Compound & System & Method & Remark & Result \\
\hline
CH3OH(ads) → CH2OH(ads) + H(ads) on the Ru(10-15) surface & - & optB88-vdW//rev-vdW-DF2 & the same calculation in rev-vdW-DF2 missed its lab check & intrinsic activation energy of the surface step, from the adsorbed reactant 0.52 eV; TS energy vs. gas-phase reactant -0.52 eV \\
dissociation of Ta(NH3)Br4* into Ta(NH2)Br4* and H* on N-terminated ε-TaN(10-11) & - & optB88-vdW//rev-vdW-DF2 & the same calculation in rev-vdW-DF2 missed its lab check; a reactant or product has no intact minimum & intrinsic activation energy of the surface step, from the adsorbed reactant 1.22 eV \\
reaction SiHOH* → OH* + SiH* on Mo/Si-terminated tetragonal MoSi2(110) & - & r2SCAN+rVV10//rev-vdW-DF2 & the same calculation in rev-vdW-DF2 missed its lab check & intrinsic activation energy of the surface step, from the adsorbed reactant 1.21 eV \\
dissociation of adsorbed PO into adsorbed O and P on the Ni-terminated δ-Ni2Si(100) surface (lattice parameters b < a < c) & - & RPBE//rev-vdW-DF2 & - & intrinsic activation energy of the surface step, from the adsorbed reactant 0.10 eV \\
NH3(ads) → NH2(ads) + H(ads) on the Rh(111) surface & - & RPBE//rev-vdW-DF2 & - & intrinsic activation energy of the surface step, from the adsorbed reactant 1.52 eV; TS energy vs. gas-phase reactant 0.93 eV \\
*Al(C2H5)(CH3O) → *Al(C2H5) + *CH3O on the Al-terminated (110) facet of Al3Ta & - & optB88-vdW//rev-vdW-DF2 & the same calculation in rev-vdW-DF2 missed its lab check; the saddle has no imaginary mode on a rigid slab; the top lies below the separated reactants or products & intrinsic activation energy of the surface step, from the adsorbed reactant 0.60 eV \\
dissociation of adsorbed AlHF into adsorbed AlH and F on the Al/Rh-terminated RhAl(110) surface & - & optB88-vdW//rev-vdW-DF2 & the same calculation in rev-vdW-DF2 missed its lab check; a bond is so stretched that an adsorbate may be little more than its pieces & intrinsic activation energy of the surface step, from the adsorbed reactant 1.27 eV \\
formation of MoCl4* and NH3* from Mo(NH3)Cl4* on the Mo/N-terminated (001) facet of β-phase Mo2N & - & optB88-vdW//rev-vdW-DF2 & the same calculation in rev-vdW-DF2 missed its lab check; only an estimate, as no saddle converged & intrinsic activation energy of the surface step, from the adsorbed reactant 1.14 eV \\
the reaction Ir(EtCp)(chd)* → Ir(cyclo[C(CHCH3)CHCHCHCH])(chd)* + H* on Ir(111) & chd: 1,3-cyclohexadiene & rev-vdW-DF2 & this method missed its lab check & intrinsic activation energy of the surface step, from the adsorbed reactant 0.61 eV; TS energy vs. gas-phase reactant -0.68 eV \\
CHNH2(ads) → CHNH(ads) + H(ads) on the Mo(111) surface & - & rev-vdW-DF2 & this method missed its lab check & intrinsic activation energy of the surface step, from the adsorbed reactant 0.74 eV \\
reaction Ti(N(CH3)2)4* → Ti(CH3NCH2)(N(CH3)2)3* + H* on Si-terminated C54-TiSi2(111) & - & r2SCAN+rVV10//rev-vdW-DF2 & the same calculation in rev-vdW-DF2 missed its lab check; the barrier may be too low, as DFT didn't follow the whole path & intrinsic activation energy of the surface step, from the adsorbed reactant 1.32 eV; TS energy vs. gas-phase reactant -0.71 eV \\
splitting of Co(acac)2 adsorbed on Co(0001) into surface-bound Co(CH3C(O)CHC(CH2)O)(acac) and one H adatom & acac: acetylacetonate & r2SCAN+rVV10//rev-vdW-DF2 & the same calculation in rev-vdW-DF2 missed its lab check; its magnetic state may differ from rev-vdW-DF2's; may be bound too weakly, as this method favours another spin; it probably has a faster way to split & intrinsic activation energy of the surface step, from the adsorbed reactant 0.38 eV; TS energy vs. gas-phase reactant -2.25 eV \\